Computed values

Formula, Symmetry, System, Functional, Volume [Å³ per atom]
TiMoGe (titanium molybdenum germanide), R3m, -, r2SCAN, 17.6
CuAlTe2 (copper aluminum telluride), P3m1, ε_biax = +1% in the (0001) plane, PBEsol, 27.4